{"formula": "La2Cu2O5", "sg": "Pbam", "case": "Au substituting for Cu, 1 in 8", "xc": "HSE06 hybrid DFT", "D(E) averaged from about 0.4 eV below to about 0.4 eV above EF [states/eV per atom]": 0.179}
{"formula": "PtZn₇ intermetallic", "sg": "Fm-3m", "xc": "optB88-vdW", "D(E) averaged from about 0.4 eV below to about 0.4 eV above EF [states/eV per atom]": 0.300}
{"formula": "CoSn2", "sg": "I4/mcm", "xc": "DFT-LDA", "D(E) averaged from about 0.4 eV below to about 0.4 eV above EF [states/eV per atom]": 0.579}
{"formula": "Nb10Si7", "sg": "P-31m", "xc": "HSE06 hybrid DFT", "D(E) averaged from about 0.4 eV below to about 0.4 eV above EF [states/eV per atom]": 0.389}
{"formula": "SrMgAg5", "sg": "I-4m2", "case": "neutral H interstitial, 28-atom cell", "xc": "BEEF-vdW", "D(E) averaged from about 0.4 eV below to about 0.4 eV above EF [states/eV per atom]": 0.350}
{"formula": "Sc₁₂TiAl₃ intermetallic", "sg": "P4/mmm", "case": "neutral aluminum self-interstitial, supercell size: 32 atoms", "xc": "DFT (PBEsol)", "D(E) averaged from about 0.4 eV below to about 0.4 eV above EF [states/eV per atom]": 1.228}
{"formula": "BaAu12", "sg": "C2/m", "case": "Cd substituting for Au (site 2 of 3), 1 in 24", "xc": "TM", "D(E) averaged from about 0.4 eV below to about 0.4 eV above EF [states/eV per atom]": 0.261}
{"formula": "r-TiAl₂", "xc": "HSEsol", "D(E) averaged from about 0.4 eV below to about 0.4 eV above EF [states/eV per atom]": 0.320}
{"formula": "ScHfZr₆ intermetallic", "sg": "P-6m2", "xc": "r2SCAN meta-GGA", "D(E) averaged from about 0.4 eV below to about 0.4 eV above EF [states/eV per atom]": 0.852}
{"formula": "WZnAl₂ intermetallic", "sg": "I-4m2", "case": "neutral aluminum-on-zinc antisite defect, supercell size: 36 atoms", "xc": "DFT (PBEsol)", "D(E) averaged from about 0.4 eV below to about 0.4 eV above EF [states/eV per atom]": 0.189}
{"formula": "L12 CrPt3", "sg": "Pm-3m", "case": "Ge substituting for Pt, 8.33% Ge", "xc": "r2SCAN meta-GGA", "D(E) averaged from about 0.4 eV below to about 0.4 eV above EF [states/eV per atom]": 0.831, "spin polarisation of the electronic states near the Fermi level [%]": 65.58, "net spin magnetic moment per cell [μ_B]": 13.08, "maximum site-projected spin moment [μ_B]": 3.298}
{"formula": "Cs2NaNbOF5", "sg": "I4mm", "xc": "DFT-LDA", "remark": "doubtful: the average over energy may be far from the value at the Fermi level itself, and can even change the other way", "D(E) averaged from about 0.4 eV below to about 0.4 eV above EF [states/eV per atom]": 0.300}